DFT results

At the r²SCAN, for the best-conducting or the mean polarisation level, In2MoS2 (P-6m2) (remark: above a zero of ε1 at 4.28 eV that is too damped to count) shows a lowest plasmon energy ħω_p (highest-conductivity or averaged polarization) of 9.30 eV.

At the HSE06 level, tetragonal BeZnGe2As4 (I-42m) (remark: k-mesh untested) shows a lattice thermal conductivity along the a axis at 300 K from the Boltzmann transport equation with HSE06 of 32.46 W/m-K, a κL along b at 300 K (BTE, HSE06) of 32.46 W/m-K, a BTE-predicted c-direction phonon thermal conductivity κph at 300 K in HSE06 of 24.62 W/m-K, a Tr(κL)/3 of the isotope-pure crystal at 300 K from the phonon Boltzmann equation with HSE06 of 31.44 W/m-K and a HSE06 BTE lattice thermal conductivity κL in the best-conducting direction at 300 K of 32.46 W/m-K.

At the r2SCAN level, tetragonal Cr3Mn2Cu2Al3Si8 (P4/mmm) shows a crystallographic density Dx of 5.44 g/cm^3, an energy relative to competing phases of 10 meV atom⁻¹, an atomisation energy per atom of 4.31 eV atom⁻¹ and a Fermi-level density of states of 0.13 per eV per atom.

According to PBEsol, orthorhombic LaCd2ZnP3 (Cmcm) has an average volume per atom of 22.2 Å³ per atom.